DFT results

Q: What does RPBE//r²SCAN+rVV10 give for the etch step (*O)3Si(NH2) + HF(g) + HF(g) → (*O)2SiF(NH2) + *OH + HF(g) (HF breaking the Si-O back bond, with a second HF as the proton's relay) on NH₂-terminated α-cristobalite SiO₂(101) at 4.9 NH₂ nm⁻² (1.63 nm² cell) (remark: r2SCAN+rVV10 missed its lab check on barriers; a better way to the gas may need less; a higher saddle may lie on the way; the surface is metastable, as it has a lower form)?
A: The overall barrier (largest rise from any state to a later one, desorption included) is 1.91 eV.

Task: estimate the transition-state theory with Eckart tunneling on PBE0-D3(BJ)//ωB97X-D3(BJ) result for the gas-phase protolysis ZrCl2I2 + HI → ZrClI3 + HCl (remark: the same calculation in ωB97M-V missed its lab check on rates).
Answer: log10 of the rate constant in cm³ molecule⁻¹ s⁻¹ (100 °C, high-pressure limit) -17.0, log10 of the rate constant in cm³ molecule⁻¹ s⁻¹ (200 °C, high-pressure limit) -16.2, log10 of the rate constant in cm³ molecule⁻¹ s⁻¹ (300 °C, high-pressure limit) -15.7 and log10 of the rate constant in cm³ molecule⁻¹ s⁻¹ (400 °C, high-pressure limit) -15.3

Q: What does r2SCAN give for Mg in an interstitial position in ZrSi₂ (Cmcm)?
A: The Bader charge of Mg is 1.55 e, the magnetic moment of Mg is 0 μB, the relaxation volume is 22.1 Å³, the shortest Mg-Si distance is 2.36 Å and the shortest Mg-Zr distance is 2.90 Å.

Task: estimate the rev-vdW-DF2 result for the reaction ScCp2* → Sc(cyclo[CCHCHCHCH])(Cp)* + H* on Sc/Si-terminated ScSi(010) (axes c < a < b).
Answer: C-H distance in the transition state (breaking bond) 1.66 Å, magnitude of the transition state's imaginary frequency (rigid slab) 1042 cm-1, net Bader charge on the adsorbate in the transition state -0.94 e and zero-point correction to the forward barrier -0.17 eV

Task: estimate the DD-r²SCAN result for a substitutional Au dopant neighboring a substitutional Bi dopant in diamond cubic Si (Fd-3m) (in its lowest form at each charge) (remark: the spin is unsure).
Answer: relaxation volume (charge 0) 18.2 Å³, slope of the formation energy with tensile biaxial strain in the (001) plane (charge 0, minimum over orientations) -246 meV/%, slope of the formation energy with tensile biaxial strain in the (001) plane (charge 0, maximum over orientations) -91 meV/%, slope of the formation energy with tensile strain under uniaxial stress along [110] (charge 0, minimum over orientations) -147 meV/% and slope of the formation energy with tensile strain under uniaxial stress along [110] (charge 0, maximum over orientations) 3 meV/%

Q: What does r2SCAN give for Br in an interstitial position in rhombohedral LaAlO₃ (R-3c) (in the lowest form on its migration path) (remark: rough, as the host's stress is far from linear; a rival form or path lies close; not checked against measurements)?
A: The lowest principal value of the elastic dipole (positive if it expands the crystal) (charge -1, Fermi level at the valence band top) is 25.0 eV, the middle principal value of the elastic dipole (positive if it expands the crystal) (charge -1, Fermi level at the valence band top) is 50.3 eV and the highest principal value of the elastic dipole (positive if it expands the crystal) (charge -1, Fermi level at the valence band top) is 54.1 eV.

Task: estimate the PBEsol result for the band of the antisymmetric Mo-F stretch of F bonded to Mo (mixed with the bend of OH bonded to two Al; the higher in wavenumber of 2 such; 2 modes per cell) at the reacting site after the step O-H* + MoF6 → O-MoF5* + HF on hydroxylated (0001) surface of α-Al₂O₃ at a bridging OH coverage of 15.3 nm⁻² (1.4 nm² cell) (remark: the product may have lower forms).
Answer: mean length of the stretching bonds 1.880 Å

Q: What does ωB97M-V//r²SCAN+rVV10 give for the reaction Cu* + I* + CH4(g) → Cu(CH3)* + HI(g) at a top Cu atom (originally bonded to 3 I) on (110) CuI surface (1.52 nm² cell) (remark: not checked against measurements; includes a rearrangement of the surface)?
A: The reaction energy of the ligand's uptake is 3.65 eV.

Q: What does HSE06 give for a Hf substitutional on Si neighboring a Hf substitutional on Si in β-Si₃N₄ (charge -1, spin 1/2, about C1 symmetry, nucleus: Si with 4 N at 1.66 to 1.74 Å, 3.06 Å from the atom with the most spin)?
A: The net spin on the atom (in its Voronoi cell) is 0.010 electrons, the net s spin on the atom (in its PAW sphere) is 0.005 electrons, the net p spin on the atom (in its PAW sphere) is 0.006 electrons and the net d spin on the atom (in its PAW sphere) is 0.001 electrons.

Task: estimate the r2SCAN result for an O atom (neighbours Ga at 1.84 Å (which has 3 O), Ga at 1.86 Å (4 O), Zn at 2.02 Å (4 O); 2.68 Å from the defect) at an O vacancy holding one H (charge 0; as H on metal; the missing O was bonded to 2 Ga and 2 Zn; nearest metals Ga at 1.8 Å, Zn at 1.8 Å, Zn at 2.5 Å, Ga at 2.6 Å and Zn at 3.3 Å) in a-In–Ga–Zn–O with cation ratio In:Ga:Zn = 1:1:4 (remark: a learned potential made the glass; it may ionize in a larger cell; this form is never the stable one in HSE06).
Answer: net s spin on the atom (in its PAW sphere) 0.006 electrons and net p spin on the atom (in its PAW sphere) 0.062 electrons

Q: What does LAK on r²SCAN geometries give for an O atom (bonded to 1 In and 3 Zn; 3.32 Å from the defect) at an O vacancy holding one H (charge +1; as H on metal; the missing O was bonded to 1 In and 2 Zn; nearest metals Zn at 1.7 Å, Zn at 1.9 Å, In at 2.2 Å, Zn at 3.3 Å and Zn at 3.5 Å) in a-In-Zn-O (cation ratio In:Zn = 1:1) (remark: such values missed their lab check; a learned potential made the glass; the sign means little, as η is near 1)?
A: The quadrupole coupling C_Q of ¹⁷O is -2.23 MHz.

Q: What does ωB97M-V/C-PCM//B3LYP-D4 give for silicon oxidation by aqueous H₂O₂ in the cluster approximation (Si-Si bond of Si(SiH₃)F₂-SiH₃) (1 further explicit water, etchant at 1 mol/L, multistep oxidation) (remark: this method missed its lab check)?
A: The Gibbs energy of the reactant complex relative to the separated reactants (25 °C) is 24.1 kJ/mol, the Gibbs energy of the first transition state relative to the separated reactants (Si-O forms, 25 °C) is 78.8 kJ/mol, the Gibbs energy of the first intermediate relative to the separated reactants (adduct, 25 °C) is 72.0 kJ/mol, the Gibbs energy of the second transition state relative to the separated reactants (H transfer, 25 °C) is 117.1 kJ/mol, the Gibbs energy of the second intermediate relative to the separated reactants (adduct, 25 °C) is 87.0 kJ/mol and the Gibbs energy of the product complex relative to the separated reactants (25 °C) is -535.7 kJ/mol.

Task: estimate the rev-vdW-DF2 result for the reaction NH3* + Cl* → NH2* + HCl* on Al/Ru-terminated RuAl(110) (remark: this method missed its lab check).
Answer: activation barrier from the separately adsorbed reactants 1.62 eV

Q: What does r2SCAN give for an O atom (bonded to 1 In and 2 Ga; 3.83 Å from the defect) at an O vacancy holding one H (charge +1; as H on metal; the missing O was bonded to 3 Ga; nearest metals Ga at 1.8 Å, Ga at 2.0 Å, Ga at 2.1 Å, Ga at 3.1 Å and Ga at 3.6 Å) in amorphous In-Ga oxide (In:Ga = 1:5) (remark: not checked against measurements; a learned potential made the glass; without the cell's charged background, about 0.2 eV higher per unit of positive charge; with the core hole its sign may differ)?
A: The initial-state O 1s binding-energy shift (relative to its element's mean in the defect-free film) is -0.44 eV and the initial-state O 1s binding-energy shift (relative to the same atom without the defect) is -0.01 eV.

Task: estimate the PBEsol on HSE06 geometries result for an Os substitutional on Ga in zincblende GaAs (charge 0, spin 1/2, about C3v symmetry, nucleus: As with 1 Os at 2.40 Å and 3 Ga at 2.46 Å, 2.4 Å from the atom with the most spin) (remark: sensitive to the k-mesh; the isotropic part lacks core polarization; in a test radical the isotropic part was over 25% off the all-electron value).
Answer: isotropic ⁷⁵As hyperfine coupling a 99.0 MHz and axial ⁷⁵As hyperfine coupling b (A∥ = a + 2b) 19.9 MHz

Task: estimate the r²SCAN with a full core hole result for an O atom (neighbours Ga at 1.86 Å (which has 4 O), Ga at 2.01 Å (5 O), Zn at 2.07 Å (4 O), Zn at 2.37 Å (4 O)) in a-Ga-Zn-O (cation ratio Ga:Zn = 1:2) (defect-free, quenched sample 3, 1 eV broadening, energy scale calibrated to ZnO's measured peak) (remark: such values missed their lab check; a learned potential made the glass).
Answer: onset of the O K-edge absorption (where the cross-section reaches 0.25 Mb) 532.11 eV, centroid of the O K-edge absorption (over 528 to 548 eV) 538.55 eV, peak energy of the O K-edge absorption (1st of 2 peaks) 536.8 eV and peak energy of the O K-edge absorption (2nd of 2 peaks) 541.2 eV